Computed values

## hexagonal yttrium zinc gallium germanide (Y<sub>3</sub>ZnGa<sub>3</sub>Ge<sub>2</sub>) in No. 189
WC results
remark: doubtful: it includes the strain energy of another functional's geometry
E<sub>form</sub>: -0.69 eV/atom

## rhombohedral Co-Pt-Cu compound Co<sub>3</sub>Pt<sub>3</sub>Cu in No. 160
r2SCAN results
E<sub>form</sub>: 0.02 eV/atom

## Sn3O4 in Pbam
PBEsol results
E<sub>form</sub>: -1.46 eV/atom

## monoclinic rubidium aluminum selenide (RbAlSe<sub>2</sub>) in No. 15
PBEsol results
E<sub>form</sub>: -1.12 eV/atom

## orthorhombic cadmium zinc sulfide (Cd<sub>2</sub>ZnS<sub>3</sub>) in No. 31
PBEsol results
E<sub>form</sub>: -0.69 eV/atom

## orthorhombic Zr<sub>3</sub>SiC in No. 63
BEEF-vdW results
E<sub>form</sub>: -0.83 eV/atom

## monoclinic In<sub>4</sub>Ga<sub>2</sub>Te<sub>3</sub>Se<sub>3</sub> in No. 8
SOGGA results
remark: doubtful: it includes the strain energy of another functional's geometry
E<sub>form</sub>: -0.33 eV/atom

## ZnGe2O5 in C2/c
BLYP+D3(BJ) results
remark: doubtful: it includes the strain energy of another functional's geometry
E<sub>form</sub>: -1.51 eV/atom

## rhombohedral lanthanum cobalt aluminum oxide (La<sub>2</sub>CoAlO<sub>6</sub>) in No. 148
HSE06 results
E<sub>form</sub>: -2.97 eV/atom

## VFe2Pd2Pt4 in Cm
MACE-MPA-0 (machine-learned potential) results
E<sub>form</sub>: -0.31 eV/atom

## monoclinic AgPbAsS<sub>3</sub> in No. 14
SCAN results
remark: doubtful: it includes the strain energy of another functional's geometry
E<sub>form</sub>: -0.34 eV/atom

## tetragonal ordered Ba<sub>0.5</sub>Sr<sub>0.5</sub>Te in No. 123
HSE06 results
E<sub>form</sub>: -1.98 eV/atom

## orthorhombic Y-Ru-Rh compound Y<sub>6</sub>RuRh<sub>5</sub> in No. 65
SOGGA results
remark: doubtful: it includes the strain energy of another functional's geometry
E<sub>form</sub>: -0.67 eV/atom

## orthorhombic Ti-Ru compound Ti<sub>3</sub>Ru in No. 71
r2SCAN+SOC results
remark: doubtful: it includes the strain energy of another functional's geometry
E<sub>form</sub>: -0.44 eV/atom

## In4AlGa7P6As6 in P1
PET-OMAD-S+D3(BJ) (machine-learned potential) results
E<sub>form</sub>: -0.23 eV/atom

## orthorhombic Zr-Pd-Au compound Zr<sub>2</sub>Pd<sub>2</sub>Au in No. 63
r2SCAN+D3(BJ)-ATM+SOC results
remark: doubtful: it includes the strain energy of another functional's geometry
E<sub>form</sub>: -0.73 eV/atom

## orthorhombic YAsO in No. 44
HSE06 results
remark: doubtful: it includes the strain energy of another functional's geometry
E<sub>form</sub>: -2.47 eV/atom

## Sc6As2PSb2Bi in C2/m
rMS-RPBEl results
remark: doubtful: it includes the strain energy of another functional's geometry
E<sub>form</sub>: -1.15 eV/atom

## orthorhombic cobalt nickel telluride (CoNi<sub>2</sub>Te<sub>2</sub>) in No. 72
r2SCAN+rVV10 results
remark: doubtful: it includes the strain energy of another functional's geometry
E<sub>form</sub>: -0.04 eV/atom

## FePd3Au in C2/c
HSE06 results
remark: doubtful: it includes the strain energy of another functional's geometry
E<sub>form</sub>: -0.27 eV/atom

## rhombohedral magnesium scandium sulfide (MgScS<sub>2</sub>) in No. 166
HSE06 results
remark: doubtful: it includes the strain energy of another functional's geometry
E<sub>form</sub>: -1.72 eV/atom

## monoclinic cobalt(II) pyrovanadate in No. 12
r2SCAN results
E<sub>form</sub>: -2.04 eV/atom

## orthorhombic scandium nickel carbide (Sc<sub>3</sub>NiC<sub>4</sub>) in No. 71
PBEsol results
E<sub>form</sub>: -0.53 eV/atom

## monoclinic magnesium zirconium oxide (Mg<sub>2</sub>ZrO<sub>4</sub>) in No. 12
PBEsol results
E<sub>form</sub>: -2.99 eV/atom